compound	space group	case	method	result
NbSe	P-6m2	on the lattice of NbS	DFT (PBEsol)	density of states N(E) averaged over approximately E_F ± 0.2 eV 0.532 states/eV per atom; average Fermi velocity 6.010 10⁵ m/s
In2AlP2As	P3m1	-	r2SCAN meta-GGA	theoretical bandgap 1.46 eV